Computed values

1. C-type yttrium sesquioxide, silicon substituting for yttrium paired with silicon substituting for yttrium (Si_Y–Si_Y), charge +2, on the Y site with 6 O at 2.25 to 2.33 Å, atom: O with 1 Si at 1.69 Å and 3 Y at 2.43 to 2.54 Å, 1.7 Å from the defect: PBEsol ΔSCF on r²SCAN geometries (remark: such values missed their lab check) O 1s core-level shift (CLS) referenced to the ideal bulk crystal 1.53 eV
2. bare β-Si3N4(10-10), Zr atom (in Cl2Zr; bonded to 2 Cl, and to 3 N of the surface) of reacted ZrCl4 (split into Cl2Zr (on N and Si) and 2 × Cl (on Si)), coverage 0.76 per nm²: r²SCAN+rVV10 (remark: other products may be lower) smallest bonded Zr–Cl distance 2.34 Å, distance from Zr to its farthest bonded Cl neighbor 2.81 Å, min. Zr-N bond length (to surface) 2.01 Å, longest Zr–N bond length to the surface 2.43 Å, Δz above the uppermost heavy atom of the adsorbate-free surface 1.4 Å
3. cubic Si (elemental silicon) [Fd-3m, #227], Cd_Si at a 60-degree perfect dislocation, Burgers vector 1/2⟨110⟩, line along ⟨110⟩, glide plane (111), core structure: glide set, with a 5/7 ring and its core atoms paired along the line, one defect per 15.4 Å of line: r2SCAN (remark: this method missed its lab check; the clean dislocation would itself be charged) dislocation binding energy of the defect with charge -1, positive if attractive 1.49 eV
4. a-In-Ga-O (cation ratio In:Ga = 2:1), O atom (bonded to 4 In; 3.57 Å from the defect) at interstitial H (charge +1; as a hydroxyl; nearest metals In at 2.5 Å, Ga at 2.6 Å, In at 2.6 Å, Ga at 2.8 Å and In at 2.8 Å): r2SCAN (remark: not checked against measurements; a learned potential made the glass; without the cell's charged background, about 0.2 eV higher per unit of positive charge; with the core hole its sign may differ) O 1s XPS binding energy shift (initial-state approximation) referenced to the mean of all O sites in the defect-free film 0.47 eV, initial-state O 1s core-level shift (CLS) from the same atom's binding energy in the pristine structure 0.06 eV
5. gaseous In(CH3)2(OOH): ωB97X-D3(BJ) electric dipole magnitude 1.91 D
6. clean (111) surface of iridium, surface Ir atom (bonded to 9 Ir, and to Cu of the adsorbate; level with the adsorbate-free surface's top heavy atom; one of 3 alike) beside the adsorbed product of the step Cu(acac)2 → Cu(acac)* + acac*, surface coverage 0.98 nm⁻²: r²SCAN ΔSCF on r²SCAN+rVV10 geometries (remark: its lab check passed, but had no case like this; the product may have lower forms) Ir 4f7/2 core-level binding energy relative to E_F (calibrated against one experimental peak) 60.36 eV, Ir 4f7/2 core-level shift with respect to the substrate line -0.45 eV, Ir 4f7/2 core-level shift excluding final-state screening, relative to the same line of the substrate -0.43 eV, screening component of the substrate-referenced iridium 4f7/2 binding-energy shift -0.02 eV
7. amorphous In-Ga-Zn oxide (In:Ga:Zn = 3:2:1), O atom (bonded to 1 In, 1 Ga and 2 Zn; to 1 Ga and 2 Zn without the defect; 3.30 Å from the defect) at an O vacancy holding one H (charge +1; as H on metal; the missing O was bonded to 1 In, 1 Ga and 1 Zn; nearest metals Ga at 1.7 Å, In at 2.0 Å, Zn at 3.2 Å, Ga at 3.2 Å and In at 3.7 Å): HSE06 on r²SCAN geometries (remark: such values missed their lab check; a learned potential made the glass; includes a lasting rearrangement of the glass; the sign means little, as η is near 1) ¹⁷O NMR quadrupolar coupling parameter C_Q 2.22 MHz
8. Si-Si bond oxidation in an aqueous medium with ClO⁻ as the oxidant (silicon represented by a SiF3-SiH3 cluster), multistep oxidation in 1 M etchant with 3 extra explicit solvent waters: r²SCAN-D4/SMD//B3LYP-D4 (remark: this method missed its lab check) G(reactant complex) − G(separated reactants) at 25 °C 33.6 kJ mol⁻¹, free energy of the adduct intermediate relative to the isolated reactants at 25 °C -24.5 kJ mol⁻¹, Gibbs energy of the second transition state relative to the separated reactants (2 Si-O bonds form, Si-Si breaks, O-Cl breaks and 2 H transfers, 25 °C) 21.0 kJ/mol, G_rel of the product complex (25 °C, reference: infinitely separated reactants) -502.2 kJ mol⁻¹
9. α-cristobalite SiO2(101) with 4.9 × 10¹⁴ NH2 cm⁻², etch step (*O)3Si(NH2) + HF(g) → (*O)3SiF + NH3(g) (HF replacing NH2, with a neighbouring group of the surface as the proton's relay), cell area 1.63 nm²: transition-state theory on HSE06-D3(BJ)//r²SCAN+rVV10 (remark: r2SCAN+rVV10 missed its lab check on barriers; the surface is metastable, as it has a lower form) log10 of the reaction rate per free site in s⁻¹ from the gas phase at 1 Torr and 250 °C -5.7, log10 of the reaction rate per free site in s⁻¹ from the gas phase at 1 Torr and 600 °C -3.0, log10 of the elementary-step rate constant in s⁻¹ from the adsorbed state at T = 25 °C -10.8, log10 of the elementary-step rate constant in s⁻¹ from the adsorbed state at T = 250 °C -1.2, log10 of the elementary-step rate constant in s⁻¹ from the adsorbed state at T = 600 °C 3.8
10. N_O near the SiO2/GaN polar-face interfaces, 1.3 Å into amorphous SiO2 from interface 1 (Ga face, (0001), of GaN), site bonded to 1 Ga + 1 Si: TASK (remark: one site in one model; includes a wider rearrangement of the stack; not converged with the cell's size; the same calculation in HSE06 missed its lab check) defect effective U parameter centered on charge state +2 -1.33 eV
11. reaction Cu(P(CH3)3)(acac)* → Cu(P(CH3)3)* + acac* on Al-terminated θ-CuAl2(001) precovered with 10.9 Al per nm², 1.83 nm² cell, acac: acetylacetonate: optB88-vdW//rev-vdW-DF2 (remark: this method puts whole depositions too far uphill; the surface itself rearranges; an adsorbed state may be short-lived; it may split as it lands; the layer rearranges into a higher form than its reference, and a lower one may exist) Δ_rE for separately adsorbed species -1.47 eV
12. gaseous Ge(vinyl)2, name: divinylgermanium: binary-encounter-Bethe (BEB) theory on G0W0 levels//ωB97X-D3(BJ) (remark: not checked against measurements) total ionisation cross section σ_ion for 70 eV electrons 14.7 Å², total ionisation cross section σ_ion for 100 eV electrons 13.9 Å², total ionisation cross section σ_ion for 200 eV electrons 10.6 Å², total ionisation cross section σ_ion for 500 eV electrons 6.01 Å², total ionisation cross section σ_ion for 1000 eV electrons 3.59 Å²
13. B-doped silica glass with B/Si = 4/15 (simulated as Si30B8O72), reaction Si-O + NH3 → Si-NH2 + H-O of one molecule with one Si-O bond, representative scissile bond of 1.61 Å, attacked Si center 4-fold coordinated by O, departing O 2-fold by Si with a bond angle of 153°: r²SCAN+rVV10 (remark: the glass is a bond-switching model) transition-state ΔZPE with respect to the free molecule and the bare glass -0.02 eV, ZPVE contribution to the reaction energy ΔE_r (w.r.t. the gas-phase reactant and guest-free glass) 0.08 eV
14. the reaction CH3CH2CH2* → CH3CHCH2* + H* on Mo/Si-terminated tetragonal MoSi2(110): optB88-vdW//rev-vdW-DF2 (remark: the same calculation in rev-vdW-DF2 missed its lab check) forward barrier E_a,fwd, referenced to the adsorbed reactant 1.02 eV
15. amorphous phase of In-Ga-Zn-O with 2:3:1 cation stoichiometry, O atom (bonded to 1 In and 3 Ga; to 1 In and 2 Ga without the defect; 3.67 Å from the defect) at an O vacancy holding one H (charge -1; as H on metal; the missing O was bonded to 1 In, 2 Ga and 1 Zn; nearest metals Ga at 1.6 Å, Ga at 1.8 Å, Zn at 2.5 Å, In at 2.8 Å and Ga at 3.3 Å): r2SCAN (remark: not checked against measurements; a learned potential made the glass; metals trap two of the electrons, and in HSE06 such forms are almost never as stable as charge +1; without the cell's charged background, about 0.2 eV higher per unit of positive charge; with the core hole its sign may differ) O 1s XPS binding energy shift (initial-state approximation) referenced to the mean of all O sites in the defect-free film 0.48 eV, initial-state O 1s core-level shift (CLS) from the same atom's binding energy in the pristine structure 0.73 eV
16. polar orthorhombic (Pca21) ZrO2 with Se on 6.25% of the anion sites, stress-free, Zr32O60Se4 cell, uniform polarization reversal through the tetragonal structure: LDA (remark: not checked against measurements; the tetragonal structure is no minimum here, so the path may pass by others) total energy change on polarization reversal with the dopant configuration frozen -0.1 meV per formula unit, spontaneous polarization P_s (half the switched charge along c) 64.1 μC/cm²
17. cubic BAs (boron monoarsenide) [F-43m, #216], Cd_B substitutional defect at a 30° Shockley partial with B core, Burgers vector 1/6⟨112⟩, line along ⟨110⟩, glide plane (111), core structure: glide set, with its core atoms paired along the line, one defect per 13.5 Å of line: HSE06 on r²SCAN geometries (remark: not checked against measurements; includes the potential of a charged line, which depends on the cell) (+1/0) transition level above the bulk valence band maximum for the defect at the dislocation core 0.24 eV, (0/-1) transition level above the bulk valence band maximum for the defect at the dislocation core 0.72 eV
18. Al(Me-amd)Cl adsorbed on Al-terminated NiAl(100), Me-amd: N,N'-dimethylacetamidinate: rev-vdW-DF2 shortest adsorbate-surface Al-Al bond length 2.50 Å, shortest N–Al bond length between adsorbate and surface 1.99 Å, shortest C–Al bond length between adsorbate and surface 2.04 Å, d_Al–N of the adsorbed species 1.96 Å, d_max(C-N) within the adsorbate 1.56 Å, d_Al–C of the adsorbed species 2.51 Å
19. RuSi [Pm-3m], La migration by the vacancy mechanism, on Si's site, paired with a vacancy of Si: RPBE on r²SCAN geometries (remark: the same calculation in r2SCAN missed its lab check) activation energy of diffusion at a fixed vacancy concentration 1.29 eV
20. reaction Ti(C6H6)2* → Ti(C6H6)* + C6H6* on Si-terminated C54-TiSi2(111) precovered with 8.8 Si per nm², supercell area of 1.82 nm²: rev-vdW-DF2 (remark: this method missed its lab check on clean surfaces' barriers; the search may have missed a lower arrangement of the layer; DFT didn't follow the whole path; the clean surface's value is doubtful) TS energy shift, covered minus clean surface, gas-referenced -0.80 eV
21. alpha-aluminum(III) oxide, technetium substituting for aluminum (Tc_Al), charge +1, spin 3/2, about C3 symmetry, nucleus: Al with 6 O at 1.85 to 1.98 Å, 3.52 Å from the atom with the most spin, mean of 3 alike: DD-PBE0 on HSE06 geometries (remark: the isotropic part lacks core polarization) ²⁷Al isotropic hyperfine coupling constant 2.26 MHz, b(²⁷Al) = (A_∥ − A_iso)/2 0.60 MHz
22. single Nb adatom on the Cu(111) surface: PBEsol (remark: the same calculation in r2SCAN+rVV10 missed its lab check on barriers) adatom migration barrier for hopping in the most favourable direction 0.009 eV
23. monoclinic hafnium(IV) oxide, magnesium substituting for hafnium paired with tin substituting for hafnium (Mg_Hf–Sn_Hf), charge -2, atom: Mg with 7 O at 2.01 to 2.51 Å, part of the defect: r²SCAN ΔSCF (remark: such values missed their lab check, which had only other elements; the frozen core may make Mg's shifts 10 to 20% too large) Mg 2p XPS chemical shift vs. Mg on the Hf site (q = -2) 0.01 eV, initial-state component of the Mg 2p XPS chemical shift, referenced to magnesium substituting for hafnium in the -2 charge state 0.02 eV, final-state component of the Mg 2p CLS (vs. Mg_Hf with q = -2) -0.01 eV
24. an N vacancy with added F near the interface of Al2O3 on GaN(0001), 1.5 Å into the GaN from interface 1, the Ga face, (0001), of GaN against Al2O3: HSE06 (remark: one site in one model; the defect moves or rebonds away from this site; includes a wider rearrangement of the stack; a lower state of another sort isn't counted; not checked against measurements) E_bind(F) referenced to F interstitial 5.1 Å deep in GaN, E_F at valence-band maximum of GaN, positive for binding 2.17 eV